## ordered GeSe0.25S0.75 (P-1), Al_i, an ordered alloy
HSE results
nearest-neighbor Al-S distance (charge state +3): 2.25 Å
nearest-neighbor Al-S distance (charge state +1): 2.25 Å